Computed values

Calculations on trigonal C4 Nb4 Ta3 W1 [P3m1] with MACE-MPA-0 (machine-learned potential) yield a formation energy of -0.5 eV per atom.
Calculations on trigonal C4 Ge2 Si3 Sn3 [P3m1] with rev-vdW-DF2 yield a formation energy of 0.3 eV per atom.
Calculations on orthorhombic C5 Ta2 W2 Zr1 [Imm2] with PET-OMat-S (machine-learned potential) yield a formation energy of -0.4 eV per atom.
Calculations on Bi2OSBr2 [P-4m2] with r2SCAN+D4 yield a formation energy of -0.9 eV per atom.
Calculations on rhombohedral Co1 Ni3 [R3̄m] with DFT (PBEsol) yield a formation energy of 0.0 eV per atom.
Calculations on tetragonal O6 Pb2 Ru1 Ti1 [P4/mmm] with DFT (PBE) (remark: doubtful: it includes the strain energy of another functional's geometry) yield a formation energy of -1.6 eV per atom.
With r2SCAN meta-GGA, we obtain for trigonal S4 Ta1 W1 [P3̄m1] (remark: doubtful: it includes the strain energy of another functional's geometry) a formation energy of -1.1 eV per atom.
Calculations on GaAl2PAs2 [P3m1] with PET-OMAD-S (machine-learned potential) yield a formation energy of -0.4 eV per atom.
Calculations on hexagonal Mo1 Te4 W1 [P6̄m2] with DFT-LDA yield a formation energy of -0.2 eV per atom.
With DFT (PBE), we obtain for tetragonal Fe2 La1 O6 Y1 [P4/mmm] a formation energy of -2.3 eV per atom.
Calculations on monoclinic Ge1 Si1 Sn2 [Pm] with WC yield a formation energy of 0.1 eV per atom.
With PET-MAD-S 1.6 (machine-learned potential), we obtain for cubic Ag3 I4 Na1 [P4̄3m] a formation energy of -0.7 eV per atom.
Calculations on TmCr4Al8 [I4/mmm] with DFT (PBE) yield a formation energy of -0.2 eV per atom.
Calculations on tetragonal O6 Pb2 Sn1 Ti1 [P4/mmm] with DFT (PBE) yield a formation energy of -1.8 eV per atom.
With DFT (PBE), we obtain for half-Heusler LaPtBi a formation energy of -1.0 eV per atom.
With SCAN, we obtain for trigonal Mo2 Ru3 [P3̄m1] (remark: doubtful: it includes the strain energy of another functional's geometry) a formation energy of 0.2 eV per atom.